Simulation summary

RPBE//rev-vdW-DF2 run on MoOF4 adsorbed on the Mo(110) surface (remark: the same calculation in rev-vdW-DF2 missed its lab check on binding energies) finished: harmonic Gibbs free energy of adsorption at 10 Pa and 200 °C = -0.64 eV, harmonic Gibbs free energy of adsorption at 10 Pa and 300 °C = -0.36 eV, harmonic Gibbs free energy of adsorption at 10 Pa and 400 °C = -0.09 eV
optB88-vdW//rev-vdW-DF2 run on SiH2F2 on the Mo/Si-terminated (110) surface of tetragonal MoSi2 (remark: the same calculation in rev-vdW-DF2 missed its lab check on binding energies) finished: harmonic Gibbs free energy of adsorption at 10 Pa and 200 °C = 0.04 eV, harmonic Gibbs free energy of adsorption at 10 Pa and 300 °C = 0.29 eV, harmonic Gibbs free energy of adsorption at 10 Pa and 400 °C = 0.54 eV
optB88-vdW//rev-vdW-DF2 run on O2 adsorbed on the Ru(10-11) surface (remark: the same calculation in rev-vdW-DF2 missed its lab check on binding energies; some starts fell apart, so it may be short-lived) finished: harmonic Gibbs free energy of adsorption at 10 Pa and 200 °C = -1.29 eV, harmonic Gibbs free energy of adsorption at 10 Pa and 300 °C = -1.05 eV, harmonic Gibbs free energy of adsorption at 10 Pa and 400 °C = -0.81 eV